DFT results

MACE-MPA-0 (machine-learned potential) run on VNbO4 (I-4m2, tetragonal), -0.5% biaxial strain parallel to (100) finished: strain energy = 0.420 meV per atom, average in-plane stress (σxx + σyy)/2 (tensile > 0) = -1.037 GPa
DFT-LDA run on ordered In0.6Ga0.4Sb (R3m, rhombohedral), -0.75% biaxial strain parallel to (0001) finished: strain energy = 1.106 meV per atom, average in-plane stress (σxx + σyy)/2 (tensile > 0) = -0.785 GPa
PET-MAD-S 1.6 (machine-learned potential) run on aluminum nitride (AlN), -1.6% biaxial strain parallel to (10-10) finished: strain energy = 6.792 meV per atom, average in-plane stress (σxx + σyy)/2 (tensile > 0) = -6.668 GPa
Stillinger-Weber (force field) run on Cd6Se5Te (Cm), +2.25% biaxial strain in the (010) plane, other dimensions held finished: strain energy = 10.78 meV per atom, average in-plane stress (σxx + σyy)/2 (tensile > 0) = 2.577 GPa
PET-OMat-S (machine-learned potential) run on ordered Ge0.25Si0.75 (R3m, rhombohedral), uniaxial [0001] strain of -1.2% finished: strain energy = 1.543 meV per atom, tension-positive uniaxial stress = -1.956 GPa
PET-OMat-S (machine-learned potential) run on PbAl2S4 (Cccm), +2% biaxial strain in the (001) plane, other dimensions held finished: strain energy = 5.821 meV per atom, average in-plane stress (σxx + σyy)/2 (tensile > 0) = 1.857 GPa
DFT-LDA run on SiGe (P-6m2), +1.6% biaxial strain in the (10-10) plane finished: strain energy = 6.272 meV per atom, average in-plane stress (σxx + σyy)/2 (tensile > 0) = 2.949 GPa
DFT (PBEsol) run on defect chalcopyrite mercury thiogallate (I-4, tetragonal), +1% biaxial strain parallel to (001) finished: strain energy = 0.539 meV per atom, average in-plane stress (σxx + σyy)/2 (tensile > 0) = 0.461 GPa
GFN1-xTB (tight binding) run on ZrMoS4 (P-6m2, hexagonal), uniaxial [11-20] strain of +0.75% finished: strain energy = 0.344 meV per atom, tension-positive uniaxial stress = 0.749 GPa
r2SCAN+rVV10 run on 2H-tin disulfide (P-3m1, trigonal), +5.4% [1-100]/[0001] shear strain finished: strain energy = 1.629 meV per atom, shear stress τ = 0.382 GPa
DFT (PBE) run on CsAu3Se2 (P-3m1), -2.25% biaxial strain in the (10-10) plane finished: strain energy = 0.988 meV per atom, average in-plane stress (σxx + σyy)/2 (tensile > 0) = -0.182 GPa
PET-OMAD-S (machine-learned potential) run on YSc2In3N6 (C2/m, monoclinic), uniaxial [010] strain of -0.8% finished: strain energy = 0.619 meV per atom, tension-positive uniaxial stress = -2.111 GPa
DFT (PBE) run on Ca2Sc2CAs2 (P-6m2), +2.4% uniaxial strain along [0001] finished: strain energy = 3.598 meV per atom, tension-positive uniaxial stress = 2.073 GPa
PET-OMAD-S (machine-learned potential) run on CuH2AsO4 (Pna2_1, orthorhombic), uniaxial [010] strain of -1.5% finished: strain energy = 0.312 meV per atom, tension-positive uniaxial stress = -0.536 GPa
PET-OMAD-S (machine-learned potential) run on cesium cadmium bromide (CsCdBr3) (P6_3/mmc, hexagonal), uniaxial [0001] strain of +1% finished: strain energy = 0.285 meV per atom, tension-positive uniaxial stress = 0.277 GPa
GFN1-xTB (tight binding) run on ordered In0.75Al0.25N (Pm, monoclinic), -0.75% biaxial strain parallel to (100) finished: strain energy = 0.849 meV per atom, average in-plane stress (σxx + σyy)/2 (tensile > 0) = -1.148 GPa